Compound	Symmetry	System	Method	Remark	Result	experiment
ZnAs2	P43212	-	MS0	-	calculated E$_g$ 1.28 eV	ZnAs2 (P21/c): band gap 0.9 eV (298 K)
RbRuF$_6$ (rubidium hexafluororuthenate(V))	-	film with its surfaces parallel to the (11$\bar{2}$0) planes, about 8 Å thick	hybrid DFT (HSE06)	-	electron affinity χ 6.21 eV	-
AgAlSTe	I212121	-	DFT-PBEsol	-	E$_{form}$ -0.49 eV atom⁻¹	-
tetragonal ordered NbW$_{0.8}$Mo$_{0.2}$	No. 123	(110) surface, 4.5 Å film	vdW-DF2	doubtful	N(E) within ~0.2 eV of E$_F$ 1.519 states/eV per atom	-
orthorhombic BaBF$_5$	No. 38	-	G0W0+BSE	-	lowest direct exciton binding energy 1.598 eV; excitation energy of the lowest-lying bright excitonic state 9.648 eV; 589 nm refractive index with excitonic contributions included 1.447	-
monoclinic Sc$_8$Se$_3$S$_4$	No. 12	phosphorus-on-sulfur substitution (site 3 of 3), 1 in 8	DFT (LDA)	doubtful: it includes the strain energy of another functional's geometry	energy of substitution 0.86 eV	-
orthorhombic SnIr$_2$La$_5$	No. 69	neutral interstitial tin, 32-atom cell	N12	-	N(E) within ~0.4 eV of E$_F$ 0.996 states/eV per atom	-
monoclinic Nb$_3$Hf$_2$C$_2$N$_3$	No. 12	(100) surface, 13.8 Å film	DFT-PBEsol	-	work function φ 4.60 eV	-
rhombohedral Sn$_2$Pd$_4$Mg	No. 166	copper-on-palladium substitution (5-fold site), 1 in 16	DFT (r2SCAN)	-	energy of substitution 1.00 eV	-
monoclinic Ag$_3$ICl$_2$Br$_6$	No. 12	-	PBEsol+D3	-	calculated E$_g$ 0.30 eV	-
rhombohedral Ga$_2$Zn$_3$Se$_6$	No. 146	neutral zinc-site vacancy, 44-atom cell	DFT-PBEsol	-	calculated maximum gap around the Fermi energy 0.672 eV; calculated energy of the lowest unoccupied state relative to the highest occupied state 0.672 eV	-
monoclinic HgInAg$_6$Mg$_4$	No. 10	-	PET-MAD-S 1.6 (machine-learned potential)	-	bulk modulus B$_0$ 66 GPa	-
orthorhombic Al$_2$Pd$_8$Hf	No. 71	(010) surface, 10.3 Å film	MS-B86bl	doubtful: it includes the strain energy of another functional's geometry	γ$_{surf}$ 1.89 J/m²	-
RbMgCrF6	P312	Mn substituting for Cr, 1 in 6	DFT (r2SCAN)	doubtful	calculated energy of the lowest unoccupied state relative to the highest occupied state 1.136 eV	-
Fe2Pd2Ni3Pt3	P1	-	PET-OMat-S (machine-learned potential)	-	volume per atom 13.5 Å³ per atom	-
orthorhombic Y$_5$Ge$_6$	No. 65	gallium-on-germanium substitution (9-fold site), 16.7% Ga	DFT (r2SCAN)	-	N(E) within ~0.4 eV of E$_F$ 0.469 states/eV per atom	-
ZnYMgCa	-	film with its surfaces parallel to the (110) planes, about 10 Å thick, with Li for the outermost Ca	optB88-vdW	-	work function φ 2.75 eV	-
cubic Cd$_3$Zr	No. 221	-	DFT (r2SCAN)	-	N(E) within ~0.4 eV of E$_F$ 0.724 states/eV per atom	-
triclinic Ga$_3$In$_4$Te$_6$Se	No. 2	neutral tellurium-on-gallium antisite (site 1 of 2), 28-atom cell	DFT-PBEsol	-	N(E) within ~0.4 eV of E$_F$ 0.427 states/eV per atom	-
Pb8Se5S	C2/m	-	DFT (LDA)	-	N(E) within ~0.4 eV of E$_F$ 0.355 states/eV per atom	-
InTaO4	C2/m	(001) surface, 13.2 Å film	N12	-	valence band maximum below the vacuum level 8.25 eV	-
Ba3Zn2P4	C2/m	(010) surface, 4.3 Å film	DFT (r2SCAN)	-	average nearest-neighbor distance 2.540 Å; separation of the film's two opposite outermost atomic planes 2.734 Å; minimum atomic pair distance r$_{min}$ 2.144 Å	-
tetragonal AuCaBa$_2$	No. 123	neutral interstitial calcium, 32-atom cell, from the pure elements	DFT-PBEsol	-	E$_f$ 1.51 eV	-
tetragonal Pd$_9$MnSc$_2$	No. 123	-	WC	-	N(E) within ~0.4 eV of E$_F$ 0.756 states/eV per atom; degree of spin polarisation around E$_F$ 3.38 %; maximum local spin moment 3.909 Bohr magnetons	-